Simulation summary

crystal	space group	functional	lowest Γ-point phonon frequency excluding acoustic modes (imaginary reported as negative) [cm⁻¹]
Y2RuFeZn	Imm2, no. 44	PBEsol	106.1
CdI2-type VI2	P-3m1, no. 164	MACE-MPA-0+D3(BJ) (machine-learned potential)	96.54